First-principles data

orthorhombic LuYAu in Pnma, orthorhombic by r²SCAN → crystallographic density Dx 10.09 g/cm³, E_coh 4.68 eV/atom, D(EF) 0.694 per eV per atom
orthorhombic Cd2SnS4 in Imma, orthorhombic by r2SCAN+rVV10 → crystallographic density Dx 4.86 g/cm³, decomposition energy ΔEd (compound minus competing phases) 25 meV/atom, E_coh 3.28 eV/atom
triclinic Li6CuFe2O10 in P-1, triclinic by r2SCAN+U → crystallographic density Dx 2.90 g/cm³, decomposition energy ΔEd (compound minus competing phases) 223 meV/atom
tetragonal U2MoO7(PO4) in I-4m2, tetragonal by r²SCAN → crystallographic density Dx 4.23 g/cm³, E_coh 6.13 eV/atom, D(EF) 0.72 per eV per atom
monoclinic Na2MnH2O in Cc, monoclinic by r²SCAN → crystallographic density Dx 2.68 g/cm³, E_coh 2.98 eV/atom
cubic ordered Mg0.75Hg0.25Se in P-43m, cubic by r2SCAN+rVV10 → crystallographic density Dx 4.58 g/cm³, decomposition energy ΔEd (compound minus competing phases) 31 meV/atom, E_coh 3.26 eV/atom
orthorhombic MnCo2As in Cmcm, orthorhombic by r²SCAN → crystallographic density Dx 7.78 g/cm³, decomposition energy ΔEd (compound minus competing phases) 44 meV/atom, E_coh 4.09 eV/atom, D(EF) 0.59 per eV per atom
tetragonal MgGaCrO4 in P-4m2, tetragonal by r2SCAN+U → crystallographic density Dx 4.80 g/cm³, decomposition energy ΔEd (compound minus competing phases) 20 meV/atom
monoclinic CsCr3As3 in P21/m, monoclinic, spin polarisation off by r²SCAN → crystallographic density Dx 5.11 g/cm³, E_coh 3.01 eV/atom, D(EF) 0.28 per eV per atom
rhombohedral Cs2KCr3F12 in R-3m, rhombohedral by r²SCAN → crystallographic density Dx 3.89 g/cm³, decomposition energy ΔEd (compound minus competing phases) -5 meV/atom, E_coh 4.45 eV/atom
TiW4C5 in R-3m, no spin by r²SCAN → crystallographic density Dx 13.61 g/cm³, E_coh 7.79 eV/atom, D(EF) 0.14 per eV per atom
Ra3Mn4O9 in P-6m2 by r2SCAN+U → crystallographic density Dx 7.71 g/cm³, decomposition energy ΔEd (compound minus competing phases) 70 meV/atom
trigonal K2LiCoH6 in P-3m1, trigonal by PBE → crystallographic density Dx 1.89 g/cm³, decomposition energy ΔEd (compound minus competing phases) -149 meV/atom, E_coh 2.51 eV/atom
orthorhombic Cs2AuBi in Pmma, orthorhombic by r2SCAN+rVV10 → crystallographic density Dx 5.34 g/cm³, decomposition energy ΔEd (compound minus competing phases) 123 meV/atom, E_coh 2.38 eV/atom
trigonal Pd3P2S8 in P-3m1, trigonal by PBE → crystallographic density Dx 3.05 g/cm³, decomposition energy ΔEd (compound minus competing phases) -57 meV/atom, E_coh 3.62 eV/atom
CaNiO3 in P6322 by r²SCAN → crystallographic density Dx 4.00 g/cm³, decomposition energy ΔEd (compound minus competing phases) -19 meV/atom, E_coh 4.98 eV/atom
rhombohedral CsIrS2 in R-3m, rhombohedral by r2SCAN+rVV10 → crystallographic density Dx 7.34 g/cm³, decomposition energy ΔEd (compound minus competing phases) -21 meV/atom, E_coh 4.47 eV/atom
monoclinic MgZn2AlN3 in P2/m, monoclinic by r²SCAN → crystallographic density Dx 4.69 g/cm³, E_coh 3.90 eV/atom
cubic VOs in Pm-3m, cubic by PBE → crystallographic density Dx 14.55 g/cm³, decomposition energy ΔEd (compound minus competing phases) 9 meV/atom, E_coh 7.12 eV/atom, D(EF) 1.41 per eV per atom
rhombohedral NiFeO3 in R32, rhombohedral by r2SCAN+rVV10 → crystallographic density Dx 5.77 g/cm³, decomposition energy ΔEd (compound minus competing phases) 57 meV/atom, E_coh 5.05 eV/atom, D(EF) 0.52 per eV per atom
Ni2PdO6 in P-31m by r2SCAN+rVV10 → crystallographic density Dx 5.78 g/cm³, E_coh 4.24 eV/atom
monoclinic Li4Fe3TiO8 in C2/m, monoclinic by r2SCAN+U → crystallographic density Dx 4.18 g/cm³, decomposition energy ΔEd (compound minus competing phases) 44 meV/atom
tetragonal Na3NpF8 in I4/mmm, tetragonal by r²SCAN → crystallographic density Dx 4.86 g/cm³, decomposition energy ΔEd (compound minus competing phases) -46 meV/atom, E_coh 4.57 eV/atom
tetragonal BaMn2SiP in I4mm, tetragonal by r²SCAN → crystallographic density Dx 4.78 g/cm³, decomposition energy ΔEd (compound minus competing phases) 82 meV/atom, E_coh 3.99 eV/atom, D(EF) 0.18 per eV per atom